Simulation summary

ensemble Monte Carlo (on r2SCAN's valleys corrected by HSE06) run on K2MgTe2 (Ibam) finished: electron drift velocity reduction from E_peak to 2E_peak = 30 %, maximum electron drift velocity = 0.88 10⁷ cm/s, applied field needed to bring electrons to 90% of their highest drift velocity = 66 kV/cm, Monte Carlo electron mobility along the field = 120 cm² V⁻¹ s⁻¹, field Ep at the maximum of the electron velocity-field characteristic = 84 kV/cm, ensemble-averaged electron energy at a field strength of 100 kV/cm = 0.387 eV
ensemble Monte Carlo (on r2SCAN's valleys corrected by HSE06) run on AuInTe2 (#72) (remark: with imaginary phonons left out) finished: electron drift velocity reduction from E_peak to 2E_peak = 24 %, maximum electron drift velocity = 0.77 10⁷ cm/s, applied field needed to bring electrons to 90% of their highest drift velocity = 9.4 kV/cm, Monte Carlo electron mobility along the field = 930 cm² V⁻¹ s⁻¹, field Ep at the maximum of the electron velocity-field characteristic = 14 kV/cm, average electron transit velocity for the first 50 nm traveled in a 100 kV/cm field = 2.11 10⁷ cm/s
ensemble Monte Carlo (on r2SCAN's valleys corrected by HSE06) run on CuPt-ordered GaAlAs2 finished: electron drift velocity reduction from E_peak to 2E_peak = 28 %, maximum electron drift velocity = 1.80 10⁷ cm/s, applied field needed to bring electrons to 90% of their highest drift velocity = 5.1 kV/cm, Monte Carlo electron mobility along the field = 5100 cm² V⁻¹ s⁻¹, field Ep at the maximum of the electron velocity-field characteristic = 7.5 kV/cm, ensemble-averaged electron energy at a field strength of 100 kV/cm = 0.542 eV
ensemble Monte Carlo (on r2SCAN's valleys corrected by HSE06) run on MgHg2Te3 (#9) finished: electron drift velocity reduction from E_peak to 2E_peak = 32 %, maximum electron drift velocity = 1.51 10⁷ cm/s, applied field needed to bring electrons to 90% of their highest drift velocity = 8.4 kV/cm, Monte Carlo electron mobility along the field = 1700 cm² V⁻¹ s⁻¹, field Ep at the maximum of the electron velocity-field characteristic = 11 kV/cm, ensemble-averaged electron energy at a field strength of 100 kV/cm = 1.049 eV
ensemble Monte Carlo (on r2SCAN's valleys corrected by HSE06) run on CdIn2SiAs4 (#121) finished: electron drift velocity reduction from E_peak to 2E_peak = 27 %, maximum electron drift velocity = 2.26 10⁷ cm/s, applied field needed to bring electrons to 90% of their highest drift velocity = 3.4 kV/cm, Monte Carlo electron mobility along the field = 7700 cm² V⁻¹ s⁻¹, field Ep at the maximum of the electron velocity-field characteristic = 4.8 kV/cm, ensemble-averaged electron energy at a field strength of 100 kV/cm = 1.079 eV
ensemble Monte Carlo (on r2SCAN's valleys corrected by HSE06) run on MgCdGe2As4 (#82) finished: electron drift velocity reduction from E_peak to 2E_peak = 28 %, maximum electron drift velocity = 1.93 10⁷ cm/s, applied field needed to bring electrons to 90% of their highest drift velocity = 3.5 kV/cm, Monte Carlo electron mobility along the field = 6900 cm² V⁻¹ s⁻¹, field Ep at the maximum of the electron velocity-field characteristic = 5.0 kV/cm, ensemble-averaged electron energy at a field strength of 100 kV/cm = 0.637 eV
ensemble Monte Carlo (on r2SCAN's valleys corrected by HSE06) run on Ba2ZnAs2 (#72) finished: electron drift velocity reduction from E_peak to 2E_peak = 24 %, maximum electron drift velocity = 0.47 10⁷ cm/s, applied field needed to bring electrons to 90% of their highest drift velocity = 99 kV/cm, Monte Carlo electron mobility along the field = 51 cm² V⁻¹ s⁻¹, field Ep at the maximum of the electron velocity-field characteristic = 140 kV/cm, ensemble-averaged electron energy at a field strength of 100 kV/cm = 0.121 eV
ensemble Monte Carlo (on r2SCAN's valleys corrected by HSE06) run on AgCd2AlS4 (#121) finished: electron drift velocity reduction from E_peak to 2E_peak = 30 %, maximum electron drift velocity = 1.83 10⁷ cm/s, average electron transit velocity for the first 50 nm traveled in a 100 kV/cm field = 1.92 10⁷ cm/s, electron drift velocity under an applied field of 100 kV/cm = 1.76 10⁷ cm/s
ensemble Monte Carlo (on r2SCAN's valleys corrected by HSE06) run on Ca2SnO4 (#55) finished: electron drift velocity reduction from E_peak to 2E_peak = 26 %, maximum electron drift velocity = 2.21 10⁷ cm/s, applied field needed to bring electrons to 90% of their highest drift velocity = 430 kV/cm, Monte Carlo electron mobility along the field = 160 cm² V⁻¹ s⁻¹, field Ep at the maximum of the electron velocity-field characteristic = 590 kV/cm, ensemble-averaged electron energy at a field strength of 300 kV/cm = 0.092 eV
ensemble Monte Carlo (on r2SCAN's valleys corrected by HSE06) run on CdZn4Se4S (#44) finished: electron drift velocity reduction from E_peak to 2E_peak = 36 %, maximum electron drift velocity = 1.90 10⁷ cm/s, applied field needed to bring electrons to 90% of their highest drift velocity = 26 kV/cm, Monte Carlo electron mobility along the field = 810 cm² V⁻¹ s⁻¹, field Ep at the maximum of the electron velocity-field characteristic = 34 kV/cm, ensemble-averaged electron energy at a field strength of 20 kV/cm = 0.087 eV
ensemble Monte Carlo (on r2SCAN's valleys corrected by HSE06) run on Hg2GeSe4 (#82) finished: electron drift velocity reduction from E_peak to 2E_peak = 27 %, maximum electron drift velocity = 1.43 10⁷ cm/s, applied field needed to bring electrons to 90% of their highest drift velocity = 13 kV/cm, Monte Carlo electron mobility along the field = 990 cm² V⁻¹ s⁻¹, field Ep at the maximum of the electron velocity-field characteristic = 17 kV/cm, ensemble-averaged electron energy at a field strength of 20 kV/cm = 0.424 eV
ensemble Monte Carlo (on r2SCAN's valleys corrected by HSE06) run on defect chalcopyrite ZnGa2Te4 (I-4) finished: electron drift velocity reduction from E_peak to 2E_peak = 14 %, maximum electron drift velocity = 0.52 10⁷ cm/s, applied field needed to bring electrons to 90% of their highest drift velocity = 43 kV/cm, Monte Carlo electron mobility along the field = 180 cm² V⁻¹ s⁻¹, ensemble-averaged electron energy at a field strength of 100 kV/cm = 0.240 eV, average electron transit velocity for the first 50 nm traveled in a 100 kV/cm field = 0.67 10⁷ cm/s